Crystal  Space group  System  Method  Remark  Result
Si  Fd-3m  interstitial Al at the perfect 60° dislocation, Burgers vector 1/2⟨110⟩, line along ⟨110⟩, glide plane (111), core structure: glide set, with a 5/7 ring and its core atoms paired along the line, one defect per 15.4 Å of line  r2SCAN  this method missed its lab check  defect–dislocation binding energy at E_F = E_V + 0.21 eV, positive for attraction 1.38 eV; defect–dislocation binding energy at E_F = E_V + 0.34 eV, positive for attraction 1.38 eV
SiC  F-43m  S on C's site at the perfect screw dislocation, Burgers vector 1/2⟨110⟩, line along ⟨110⟩, core structure: glide set, reconstructed with a double period, one defect per 12.3 Å of line  HSE06 on r2SCAN geometries  the same calculation in r2SCAN missed its lab check in Si  E_b to the dislocation (q = +2, E_b > 0 attractive) 0.86 eV